{"compound": "hexagonal GaN", "system": "Li–Al complex (Li_Ga–Al_Ga), charge -1, spin 1/2, about C1 symmetry, nucleus: Li with 3 N at 1.96 to 1.98 Å, part of the defect, 2.45 Å from the atom with the most spin", "method": "DFT-HSE06", "N_p↑ − N_p↓ in the atom's PAW sphere [electrons]": 0.001}
{"compound": "HfSiO₄", "space_group": "I4₁/amd, #141", "system": "La–F complex (La_Hf–F_O), charge -1, spin 1/2, about Cs symmetry, nucleus: La with 7 O at 2.31 to 2.46 Å and 1 F at 2.42 Å, part of the defect, 4.18 Å from the atom with the most spin", "method": "DFT-HSE06", "remark": "this charge is never the stable one", "integrated spin magnetization in the atom's Voronoi volume [electrons]": 0.000}
{"compound": "α-Al2O3", "space_group": "R-3c", "system": "F on O's site next to Ga on Al's site, charge 0, spin 1/2, about C1 symmetry, nucleus: O with 3 Al at 1.85 to 1.98 Å and 1 Ga at 2.02 Å, 2.02 Å from the atom with the most spin", "method": "r2SCAN on HSE06 geometries", "remark": "this charge is never the stable one; in a test radical the isotropic part was over 25% off the all-electron value", "¹⁷O isotropic hyperfine coupling constant [MHz]": -13.8, "uniaxial hyperfine constant b of the oxygen-17 nucleus (A∥ = a + 2b) [MHz]": -2.36}
{"compound": "two-step thermal ALD of TaN (TaBr₅ pulse, then N₂H₄ pulse) on N-terminated ε-TaN(101̄1)", "system": "doses: 10 Pa for 2 s then 100 Pa for 10 s, with 5 s purges", "method": "a mean-field microkinetic model on r2SCAN+rVV10//rev-vdW-DF2 (worse than guessing on published processes)", "remark": "this model missed its lab check; the model lacks some of a nitride's states, so a lack of growth may be false; no growth of TaN; that may be false, as this functional puts deposition too far uphill", "net growth per cycle of nitrogen at a deposition temperature of 100 °C [atoms/nm²]": 0.00, "net growth per cycle of tantalum at a deposition temperature of 100 °C [atoms/nm²]": 0.00, "net growth per cycle of nitrogen at a deposition temperature of 200 °C [atoms/nm²]": 0.012, "net growth per cycle of tantalum at a deposition temperature of 200 °C [atoms/nm²]": 0.00, "net growth per cycle of nitrogen at a deposition temperature of 300 °C [atoms/nm²]": 0.00, "net growth per cycle of tantalum at a deposition temperature of 300 °C [atoms/nm²]": 0.00}